{"compound": "rhombohedral Cd₅S₃Se₂", "space_group": "R3m", "method": "HSE06", "computed widest gap near the Fermi level [eV]": 1.651, "computed gap between filled and empty levels [eV]": 1.651}
{"compound": "tetragonal Fe₂SSe", "space_group": "P4mm", "method": "r2SCAN", "remark": "doubtful: it includes the strain energy of another functional's geometry", "formation energy [eV per atom]": -0.2}